DFT results

Ge2ZrF8 [C2/m], sheet, 2 layers; HSE; calculated band gap Eg: 5.87 eV